Computed values

| compound | space group | system | method | remark | result |
|---|---|---|---|---|---|
| MgNbPd6 | P4/mmm | (100) surface, ending in MgNbPd2 over 4 Pd | r2SCAN meta-GGA | - | vacuum work function 4.46 eV |
| BAs0.036N0.964 | P6_3/mmc | substitutionally disordered alloy | r2SCAN+rVV10 | The cell didn't keep the structure that is given, since its atoms moved up to 1.1 Å from their sites and the atoms of one kind of site moved 0.17 Å together, so its values are those of a distorted form | volume per atom 9.8 A^3/atom |
| ordered AgGaSe1.5S0.5 | C2 | Vac_Ag defect | HSE06 hybrid DFT | - | trap level Et − Ev (0/1−) 0.06 eV; trap depth Ec − Et (0/1−) 1.59 eV |
| Ru2Ge3 | P-4c2 | (102) surface, ending in Ge over Ge and Ge and, on the other side, ending in Ge over Ge and 2 Ru | r2SCAN meta-GGA | - | average surface energy 1.55 J/m^2; mean direction-averaged surface stress (tensile positive) 1.2 N/m |